When a Zn adatom on Os(0001) is calculated with transition-state theory on PBEsol with r²SCAN+rVV10's prefactor (remark: the same calculation in r2SCAN+rVV10 missed its lab check on barriers), the single-path hopping rate in the most favorable direction at 25 °C is 1.3e+10 s⁻¹ and the single-path hopping rate in the most favorable direction at 100 °C is 3.5e+10 s⁻¹.
When a single Co adatom on fcc Co(111) is calculated with transition-state theory on RPBE (remark: the same calculation in r2SCAN+rVV10 missed its lab check on barriers), the single-path hopping rate in the most favorable direction at 25 °C is 1.8e+10 s⁻¹ and the single-path hopping rate in the most favorable direction at 100 °C is 4.9e+10 s⁻¹.